Compound & Space group & Theory & Result \\
\hline
intermetallic Sr$_{3}$LaAl$_{8}$ & P3m1 & r2SCAN & interband ε$_{2}$ at 3 eV 13; interband ε$_{2}$ at 5 eV 5.7 \\
Ni$_{2}$RhPdSi$_{2}$ (nickel rhodium palladium silicide) & P4mm & r2SCAN & shortest Ni–Si distance 2.30 Å; shortest Pd–Si distance 2.37 Å; shortest Rh–Si distance 2.37 Å \\
intermetallic MgIn & Cm & r2SCAN & interband ε$_{2}$ at 0.5 eV 169; interband ε$_{2}$ at 0.75 eV 110; interband ε$_{2}$ at 1 eV 69; interband ε$_{2}$ at 1.25 eV 55; interband ε$_{2}$ at 1.5 eV 37; interband ε$_{2}$ at 2 eV 15 \\
BiMg$_{30}$NiO$_{32}$ (bismuth magnesium nickel oxide) & Pmmm & r2SCAN+U & ΔH$_{f}$ -2.85 eV/atom \\
Fe2Rh3Cu & P4/mmm & r2SCAN & mean atomic volume 13.2 Å³/atom \\
intermetallic LiCa$_{2}$Al & Fm$\bar{3}$m & r2SCAN & DOS at E$_{F}$ 0.63 per eV per atom \\
intermetallic Hf$_{2}$Ru$_{3}$In & P4/mmm & r2SCAN & DOS at E$_{F}$ 0.35 per eV per atom \\
Bi$_{2}$Sn$_{2}$Se$_{5}$ (bismuth tin selenide) & P$\bar{3}$m1 & r2SCAN+rVV10 & Bader partial charge averaged over Bi sites 1.08 e; Bader partial charge averaged over Sn sites 0.94 e; Bader partial charge averaged over Se sites -0.81 e \\
Mg$_{30}$NiCoO$_{32}$ (magnesium nickel cobalt oxide) & P4/mmm & r2SCAN+U & zz component of the Ni electric-field-gradient tensor in its principal axis system 0.106 ×10²¹ V/m²; electric field gradient asymmetry η at the nickel nucleus 0.00; modulus of the nickel nuclear quadrupole coupling e²Qq/h 0.417 MHz; highest zero-field quadrupole resonance frequency of the Ni nuclei 0.209 MHz; zz component of the Co electric-field-gradient tensor in its principal axis system 10.7 ×10²¹ V/m²; electric field gradient asymmetry η at the cobalt nucleus 0.02 \\
RbUBr$_{6}$ (rubidium uranium bromide) & R$\bar{3}$ & r2SCAN+rVV10 & unsigned on-site spin magnetic moment (U, w/ SOC) 1.09 μB \\
RbBaCl$_{3}$ (rubidium barium chloride) & R3c & r2SCAN+rVV10 & zz component of the Rb electric-field-gradient tensor in its principal axis system 2.19 ×10²¹ V/m²; electric field gradient asymmetry η at the rubidium nucleus 0.00; modulus of the rubidium nuclear quadrupole coupling e²Qq/h 7.06 MHz; highest zero-field quadrupole resonance frequency of the Rb nuclei 3.53 MHz; zz component of the Ba electric-field-gradient tensor in its principal axis system 3.27 ×10²¹ V/m²; electric field gradient asymmetry η at the barium nucleus 0.00 \\
Zr$_{2}$RhSi (zirconium rhodium silicide) & Amm2 & r2SCAN & Bader partial charge averaged over Zr sites 1.54 e; Bader partial charge averaged over Rh sites -1.75 e; Bader partial charge averaged over Si sites -1.32 e \\
intermetallic ErRhGa & Pnma & r2SCAN & Bader partial charge averaged over Er sites 1.56 e; Bader partial charge averaged over Rh sites -1.48 e; Bader partial charge averaged over Ga sites -0.08 e \\
Mg(VO)$_{2}$(PO$_{4}$)$_{2}$·4H$_{2}$O & I4/m & r2SCAN+U & effective density of states for holes at room temperature 2.2e+20 cm⁻³; separation of the two highest valence bands in the VBM spin channel 0.05 eV; absolute VBM↑–VBM↓ separation 1.17 eV \\
K2BaBe2H8 & R-3m & r2SCAN & mean Bader atomic volume of potassium 20.0 Å^3; mean Bader atomic volume of barium 26.7 Å^3; mean Bader atomic volume of beryllium 2.2 Å^3; mean Bader atomic volume of hydrogen 12.8 Å^3 \\
intermetallic Sc$_{3}$ZrPt$_{4}$ & I4/mmm & r2SCAN & Re(ε) at 633 nm -6.3; imaginary permittivity ε″ at 633 nm 8.1 \\